{"compound": "InAl3P4", "space_group": "P-43m", "system": "Na on Al's site, an ordered alloy", "method": "DFT (r2SCAN)", "closest sodium–phosphorus distance, charge state +1 [Å]": 2.72, "distance of the Na atom from the lattice site, charge +1 [Å]": 0.23, "closest sodium–phosphorus distance, charge state -1 [Å]": 2.62, "distance of the Na atom from the lattice site, charge -1 [Å]": 0.17, "closest sodium–phosphorus distance, charge state -2 [Å]": 2.61, "distance of the Na atom from the lattice site, charge -2 [Å]": 0.03}